Simulation summary

[DFT-LDA] ordered Mg₂Sn₀.₅Si₀.₅O₄ in P3m1, No. 156, uniaxial strain ε = +0.5% along [0001]: hole effective mass (harmonic mean over directions) = 3.436 m₀, strain energy per atom = 0.239 meV per atom, uniaxial stress (+ tensile, − compressive) = 1.382 GPa